Simulation summary

[HSE] Ti2Ni2InSb in I-42d: atomic volume = 17 Å3/atom
[SevenNet-0 (machine-learned potential)] orthorhombic Ag2IrZn8 in Immm (remark: doubtful: it relaxed to a cell whose proportions differ from the given one's by over 8%): atomic volume = 16 Å3/atom
[GGA-PBEsol] orthorhombic ordered YAs0.5P0.25Sb0.25 in Cmmm: atomic volume = 24 Å3/atom
[SevenNet-l3i5 (machine-learned potential)] trigonal Al6OsReU4 in P-3m1: atomic volume = 18 Å3/atom